Task: estimate the DFT-PBE result for trigonal InGa₂P₂Sb (space group P3m1, No. 156).
Answer: D(E) averaged from about 0.2 eV below to about 0.2 eV above EF 0.146 states/eV per atom

Task: estimate the DFT (r2SCAN) result for tetragonal Sr₂AlTaO₆ (space group P4/mmm, No. 123) (at p = 2 GPa).
Answer: dilatation ΔV/V -1.049 %